DFT results

PBEsol interface lineup with HSE06 oxide band edges predicts that TiC/1.2 nm HfO₂/0.4 nm SiO₂ (O plane: 3 C, contact plane: 2 Hf + 2 Ta) has a Φ_m,eff of 4.53 eV.

PBEsol interface line-up with HSE06 oxide band edges gives HfN/HfO₂ (2.1 nm)/SiO₂ (0.5 nm) with 3 N in the oxygen plane and 4 Mo in the contact plane a Φ_m,eff of 4.49 eV.

PBEsol interface line-up with HSE06 oxide band edges predicts that MoC/HfO₂ (2.5 nm)/SiO₂ (0.7 nm) with 2 Al in the cap plane has a Φ_m,eff of 3.49 eV.

PBEsol interface line-up with HSE06 oxide band edges predicts that TiN on 2.1 nm HfO2 and 0.5 nm SiO2, cap plane with 1 Y, oxygen plane with 3 N, contact plane with 4 Mo has a Φ_m,eff of 4.74 eV.